DFT results

At the r²SCAN+rVV10 level, rock-salt NdSb(100) on trirutile ZnSb2O6(100) (remark: this method failed a lab check: work of separation) shows an interfacial work of separation of 1.95 J/m2.

At the r²SCAN+rVV10 level, rhombohedral NiS(11-20) on trigonal MgCl2(0001) (remark: this method failed a lab check: work of separation) shows an interfacial work of separation of 0.232 J/m2.